compound, system, method, remark, Ni-O distance in the transition state (breaking bond) [Å], magnitude of the transition state's imaginary frequency (rigid slab) [cm-1], net Bader charge on the adsorbate in the transition state [e], zero-point correction to the forward barrier [eV]
reaction Ni(acac)2* → Ni(acac)* + acac* on Ni/Si-terminated NiSi(010) (axes b < a < c), acac: acetylacetonate, rev-vdW-DF2, "the surface itself rearranges; the barrier may be far too high, as the path may not begin at the reactant's lowest pose", 2.62, 17, -1.48, 0.01